{"formula": "Co₃SiGe₃", "sg": "#8", "xc": "DFT (PBEsol)", "remark": "doubtful: the cell and its end members may not have kept one structure", "formation energy referenced to the C2/m phases of Co₃Ge₄ and Co₃Si₄ [meV atom⁻¹]": 5.312}